First-principles data

Task: estimate the VASP (PBE) result for a two-thirds H-terminated, one-third Br-terminated Si(111) surface held at +0.5% strain (remark: counted from the hydrogen-terminated face).
Answer: induced surface stress -0.0774 N/m

Q: What does VASP (PBE) give for a two-thirds Cl-terminated, one-third H-terminated Ge(111) surface held at +0.5% strain (remark: counted from the hydrogen-terminated face)?
A: The induced surface stress is -0.359 N/m.

Task: estimate the VASP (PBE) result for NC on the Si face of 3C-SiC(111) at +2.5% strain (remark: counted from the hydrogen-terminated face).
Answer: induced surface stress -1.84 N/m

Task: estimate the DFT code (LDA) result for Ge(111) with mixed F/N/OH termination (1/3 ML each) under +1% strain (remark: counted from the hydrogen-terminated face).
Answer: induced surface stress 2.99 N/m

Task: estimate the VASP (PBE) result for F on the Si face of 3C-SiC(111) (remark: counted from the hydrogen-terminated face).
Answer: induced surface stress -0.143 N/m

Task: estimate the DFT (PBEsol) result for C-face 3C-SiC(111) with 1/3 ML each of CN, F and P under −1% strain (remark: counted from the hydrogen-terminated face).
Answer: induced surface stress -4.34 N/m

Q: What does our DFT code (LDA) give for the Si-terminated 3C-SiC(111) surface functionalized with ⅔ CN and ⅓ Sb (remark: counted from the hydrogen-terminated face)?
A: The induced surface stress is -5.10 N/m.

Q: What does DFT (PBEsol) give for ⅔ H + ⅓ N on diamond (111) at −0.5% strain (remark: counted from the hydrogen-terminated face)?
A: The induced surface stress is 5.54 N/m.

Q: What does DFT (PBEsol) give for the carbon-face (111) surface of cubic SiC strained by +2.6% and functionalized with CN, hydrogen and SiH3 on one-third of the sites each (remark: counted from the hydrogen-terminated face)?
A: The induced surface stress is -0.722 N/m.

Q: What does our DFT code (LDA) give for ⅔ I + ⅓ OH on Si(111) at −1% strain (remark: counted from the hydrogen-terminated face)?
A: The induced surface stress is -0.580 N/m.

Task: estimate the DFT code (LDA) result for diamond (111) terminated with 2/3 H and 1/3 OH under +1% strain (remark: counted from the hydrogen-terminated face).
Answer: induced surface stress -0.148 N/m

Q: What does our DFT code (LDA) give for a silicon (111) surface strained by −1.5% with iodine on two thirds of its sites and OCH3 on the rest (remark: counted from the hydrogen-terminated face)?
A: The induced surface stress is -0.920 N/m.

Task: estimate the DFT code (LDA) result for diamond (111) terminated with 2/3 H and 1/3 CN under −2.5% strain (remark: counted from the hydrogen-terminated face).
Answer: induced surface stress -0.869 N/m

Q: What does DFT (PBEsol) give for ⅓ CCH + ⅓ CN + ⅓ H on the C face of 3C-SiC(111) at +2.6% strain (remark: counted from the hydrogen-terminated face)?
A: The induced surface stress is -0.667 N/m.

Task: estimate the DFT (PBEsol) result for ⅔ CH3 + ⅓ H on Ge(111) at −1.5% strain (remark: counted from the hydrogen-terminated face).
Answer: induced surface stress 0.0132 N/m

Task: estimate the DFT (PBEsol) result for Si(111) terminated with 2/3 Cl and 1/3 NC (remark: counted from the hydrogen-terminated face).
Answer: induced surface stress -0.211 N/m

Task: estimate the DFT (PBEsol) result for diamond (111) terminated with 2/3 H and 1/3 CH3 under −1% strain (remark: counted from the hydrogen-terminated face).
Answer: induced surface stress -1.81 N/m

Task: estimate the DFT (PBEsol) result for Si(111) terminated with 2/3 H and 1/3 SH (remark: counted from the hydrogen-terminated face).
Answer: induced surface stress 0.109 N/m